| formula | space group | method | result |
|---|---|---|---|
| Br6RbSb | R-3 | r2SCAN+rVV10 | density 4.38 g/cm³; energy above competing phases 18 meV/atom; cohesive energy 2.45 eV/atom |
| F4FeNa | P-3 | r²SCAN | calculated band gap 2.75 eV |